First-principles data

compound	symmetry	method	remark	energy of mixing from Na2ZnSiTe4 and Ag2ZnSiTe4 in the I-4 structure [meV/atom]
tetragonal ZnAgNaSiTe4	I-4	PBEsol	doubtful: the cell and its end members may not have kept one structure	10.22